First-principles data

subsurface O interstitial in Rh(100) (O adlayer at 10.4 at./nm² (6 at./cell), most weakly held atom buried at its energetically preferred site no more than 2.15 Å down, rest of the layer still on the surface) was studied in BEEF-vdW on rescaled rev-vdW-DF2 geometries (remark: the same calculation in rev-vdW-DF2 missed its lab check on pure metals; the layer reconstructs the surface, and other reconstructions may be lower), where its ΔE relative to on-surface O equals 0.68 eV.